{"compound": "Au on Si's site near the interface of pseudomorphic Si0.75Ge0.25 on Si(001)", "system": "2.0 Å into Si from interface 1, 4-fold Si-coordinated site", "method": "HSE06", "remark": "one site in one model; this method missed its lab check", "isotropic Au-197 hyperfine coupling of the atom with the most spin (charge state +2) [MHz]": -38.5}